Task: estimate the HSE06-D3(BJ)//r2SCAN+rVV10 result for the reaction O-AlMe2* + iPrOH → O-AlMe(OiPr)* + CH4 (co-reactant's ligand exchange; following O-H* + AlMe3 → O-AlMe2* + CH4; the grafted Al is bonded to one O and one OH of the surface) on hydroxylated α-cristobalite SiO2(101) (single silanols, 4.9 OH/nm²) (1.63 nm² cell).
Answer: energy of the slab's lowest unoccupied state relative to the vacuum level after reaction and removal of any gas-phase product -1.04 eV